Calculated properties

CsKSn4Cl10 (I422) by DFT (r2SCAN) (remark: doubtful: the cell and its end members may not have kept one structure) -> mixing energy relative to KSn2Cl5 and CsSn2Cl5 in the I4/mcm structure 2.117 meV atom⁻¹